Calculated properties

crystal  symmetry  theory  density of states within about 0.4 eV of the Fermi level [states/eV per atom]  highest zone-centre vibration of the computed cell [cm⁻¹]  energy of mixing from Sc2ZrNiCu2Al3 and Sc2ZrNiCu2Ga3 in the Amm2 structure [meV/atom]
Sc2ZrNiCu2Al2Ga  Amm2  PBEsol  0.571  313.1  -0.891